Simulation summary

## polar orthorhombic HfO₂ (space group #29), interstitial oxygen neighboring interstitial oxygen, charge +2, at a 3-fold site of O, C1 symmetry, local vibrational mode: the 3rd highest of 3, mainly a stretch of O-O
DFT (r2SCAN) results
remark: its lab check passed, but had no case like this
harmonic wavenumber: 862 cm-1
harmonic wavenumber (¹⁸O in place of ¹⁶O at a nearby O and the O with the shortest nearest-neighbour distance of the defect's 3): 839 cm-1
harmonic wavenumber (¹⁸O in place of ¹⁶O at an O 1.48 Å from the defect's O): 840 cm-1

## a-InGaZnO₄ model prepared by cooling at 3 K/ps, 13 O atoms (those within 4 Å of the defect) at an O vacancy holding one H (charge +1; as H on metal; the missing O was bonded to 1 In, 1 Ga and 1 Zn; nearest metals Zn at 1.8 Å, In at 2.0 Å, Ga at 2.5 Å, Ga at 3.3 Å and In at 3.7 Å)
DFT (r2SCAN) results
remark: not checked against measurements; a learned potential made the glass; without the cell's charged background, about 0.2 eV higher per unit of positive charge
mean initial-state O 1s binding-energy shift (relative to the same atoms without the defect): 0.02 eV